Calculated properties

When an ordinary C–C bond in the vicinity of the interface of SiO2 with the polar surfaces of 4H-SiC (model 4) (1.1 Å into the 4H-SiC from interface 1, the Si face, (0001), of 4H-SiC against SiO2, total charge 0, reaction: C-C + H2S → C-SH + H-C) is calculated with RPBE (remark: one path at one site in one model; an end point may not be fully relaxed; more than one step, with one saddle converged; not checked against measurements), the apparent activation energy relative to the separated neutral site and gas-phase H2S is 5.42 eV.